Calculated properties

Compound  Symmetry  System  Functional  Remark  Result
gas-phase fragmentation of the GeF4⁻ anion to GeF3⁻ and atomic fluorine  -  -  ωB97M-V//ωB97X-D3(BJ)  not checked against measurements  dissociation energy D_0 2.89 eV
bare amorphous InGaZnO4 surface  -  etch step (*Cl)(*O)2ZnCl → the surface without it + ZnCl2(g) (ZnCl2 leaving; once the site has reacted with 2 HCl), surface area of 1.16 nm² per cell  r2SCAN+rVV10  one patch of a glass that a learned potential made; other bonds change too  zero-point energy correction to the reaction energy, products separated 0.01 eV
gaseous Al(iPr)Cl2⁺  -  doublet, cation of: dichloro(isopropyl)aluminium  ωB97X-D3(BJ)  -  net atomic charge of aluminum in the Hirshfeld scheme 0.63 e; isopropyl Hirshfeld charge 0.54 e; Hirshfeld atomic charge of each Cl -0.09 e; spin population (Hirshfeld) of the aluminum atom 0.14; Hirshfeld spin population on the isopropyl ligand 0.79; spin population (Hirshfeld) of each chlorine atom 0.03
cleavage of Ir(CO)2* into Ir(CO)* and CO* on IrSi(011) terminated by Si (axis convention b < a < c)  -  -  RPBE//rev-vdW-DF2  the barrier may be too low, as DFT didn't follow the whole path  E_a from the adsorbed reactant 1.20 eV
In(acac)3 adsorbed on bare bixbyite In2O3(111)  -  coverage 0.56 per nm², intact  r2SCAN+rVV10  partly dissociated, with a bond stretched by over 18%  closest bonding distance of adsorbate O to surface In 2.27 Å; closest bonding distance of adsorbate In to surface O 2.12 Å; largest change in d(In–O) from the free to the adsorbed molecule 1.422 Å; largest change in d(C–O) from the free to the adsorbed molecule 0.039 Å; largest change in C-C bond length on adsorption -0.026 Å
gas-phase reaction Si(CH3)3(OCH3) + cyclo[OSiH2OSiH2OSiH2] → Si(CH3)3(OSiH2OSiH2OSiH2OCH3)  -  second reactant: a molecular model of a siloxane ring of three Si; surface modeled: silica  PW6B95-D3(BJ)//ωB97X-D3(BJ)  not checked against measurements  enthalpic barrier at 298 K from infinitely separated reactants along the singlet reaction path 87.6 kJ/mol
reaction cyclo[C(CHC)CHCHCHCH]* → CHCHCHC(CH)CHC* on Rh(111) precovered with 3.0 I per nm²  -  in-plane cell area 1.01 nm²  RPBE//rev-vdW-DF2  -  E_a from the adsorbed reactant 1.38 eV; reverse activation barrier from the adsorbed product 0.43 eV; change in apparent activation energy relative to the clean surface, both measured from the gas phase 0.81 eV
bare Si(100), with buckled dimers (p(2×2))  -  Cl atom (bonded to Si of the surface) of reacted ClF3 (split into Cl (on Si) and 3 × F (on Si)), coverage 0.85 per nm²  PBEsol ΔSCF on r2SCAN+rVV10 geometries  not checked against measurements; other products may be lower  Cl 2p3/2 chemical shift referenced to the chlorine atom bonded to 3 F in the free ClF3 molecule -8.68 eV
the gas-phase ion-pair formation e⁻ + SbFCl2 → SbCl2⁺ + F⁻ + e⁻  -  -  r2SCAN-D4//ωB97X-D3(BJ)  not checked against measurements  thermochemical threshold at 0 K 9.68 eV
α-aluminum oxide  R-3c, No. 167  O vacancy defect (VO), lowest-energy configuration for each charge state  DD-r2SCAN  not checked against measurements  (+/0) charge transition level above the VBM 5.23 eV; ∂(ε(+1/0) − E_VBM)/∂P -11 meV/GPa; pressure coefficient of E_C − ε(+1/0) 61 meV/GPa
polar o-phase (Pca21) Hf0.5Zr0.5O2 (100) film with 6 layers of metal ions and vacuum on both sides  -  polar axis: c, cation order: alternating Hf/Zr planes, biaxial strain: +1.5%, adsorbates: none  one-shot HSE06 on r2SCAN+rVV10 orbitals and geometries  not checked against measurements; it may have no barrier to the lower form; only metastable  surface energy (mean of both faces, relative to the equally strained crystal) 1.4 J/m²; total energy referenced to the zero-strain bulk monoclinic phase (space group P21/c) 482.3 meV per cation
BBB* → B2* + B* on the Si-terminated tetragonal WSi2(112) surface  -  -  optB88-vdW//rev-vdW-DF2  not checked against measurements; an adsorbed atom has sunk below the surface  reaction energy with each species adsorbed separately 0.19 eV